amorphous As37Te40Se23 by r²SCAN (remark: a learned potential made the glass) => static relative permittivity εr 20.2
non-crystalline Se₀.₄₃Ge₀.₂₅Ga₀.₁₈As₀.₁₄ by r²SCAN (remark: a learned potential made the glass) => static relative permittivity εr 17.2
non-crystalline Si₀.₈Y₀.₂Ox by r²SCAN (remark: a learned potential made the glass) => static relative permittivity εr 6.64
amorphous Si61Y39 oxynitride with 27% N by r²SCAN (remark: a learned potential made the glass) => static relative permittivity εr 10.5
non-crystalline La₀.₇₁Hf₀.₂₉Ox by r²SCAN (remark: a learned potential made the glass) => static relative permittivity εr 23.7
non-crystalline Zn₀.₄₁Mg₀.₃In₀.₂₉Ox by r²SCAN (remark: a learned potential made the glass) => static relative permittivity εr 13.4
non-crystalline Te₀.₃Sb₀.₂₈Se₀.₂₂Si₀.₂ by r²SCAN (remark: a learned potential made the glass) => static relative permittivity εr 17.7
non-crystalline Si₀.₈₃B₀.₁₇Ox by r²SCAN (remark: a learned potential made the glass) => static relative permittivity εr 3.77
non-crystalline Ta₀.₄₅Te₀.₅₅Ox by r²SCAN (remark: a learned potential made the glass) => static relative permittivity εr 19.4
non-crystalline Ta₀.₅₈Pb₀.₃₁Al₀.₁₁Ox by r²SCAN (remark: a learned potential made the glass) => static relative permittivity εr 17.5
non-crystalline La₀.₇₂Ti₀.₁₉Nb₀.₀₉Ox by r²SCAN (remark: a learned potential made the glass) => static relative permittivity εr 25.0
non-crystalline La₀.₃Si₀.₁₅Te₀.₅₅Ox by r²SCAN (remark: a learned potential made the glass) => static relative permittivity εr 17.2
non-crystalline La₀.₆Ta₀.₂₁Ti₀.₁₉Ox by r²SCAN (remark: a learned potential made the glass) => static relative permittivity εr 23.4
amorphous Al68Y22Si10 oxide by r²SCAN (remark: a learned potential made the glass) => static relative permittivity εr 9.11
non-crystalline hafnium magnesium oxynitride (Hf₀.₈₇Mg₀.₁₃O₀.₇₄₈N₀.₇₄₈) by r²SCAN (remark: a learned potential made the glass) => static relative permittivity εr 22.7
non-crystalline Nb₀.₅₈Si₀.₃₅Ti₀.₀₇Ox by r²SCAN (remark: a learned potential made the glass) => static relative permittivity εr 12.9
non-crystalline Se₀.₅₅Te₀.₂₃Ge₀.₂₂ by r²SCAN (remark: a learned potential made the glass) => static relative permittivity εr 12.5
non-crystalline In₀.₇₆Hf₀.₁₄Ga₀.₀₅Si₀.₀₅Ox by r²SCAN (remark: a learned potential made the glass) => static relative permittivity εr 16.5
amorphous Zn70In13Ga12Sn5 oxide by r²SCAN (remark: a learned potential made the glass) => static relative permittivity εr 13.6
non-crystalline Se₀.₄₃Te₀.₂₈Ge₀.₂₂Sb₀.₀₇ by r²SCAN (remark: a learned potential made the glass) => static relative permittivity εr 15.8
non-crystalline Si₀.₅B₀.₂₆Sr₀.₁₄Zr₀.₁Ox by r²SCAN (remark: a learned potential made the glass) => static relative permittivity εr 6.12
amorphous Si29As27Ge9Se35 by r²SCAN (remark: a learned potential made the glass) => static relative permittivity εr 10.1
non-crystalline hafnium zirconium oxynitride (Hf₀.₆₅Zr₀.₃₅ON₀.₆₆₇) by r²SCAN (remark: a learned potential made the glass) => static relative permittivity εr 25.2
non-crystalline Zr₀.₆₃Al₀.₂₇Hf₀.₁Ox by r²SCAN (remark: a learned potential made the glass) => static relative permittivity εr 21.0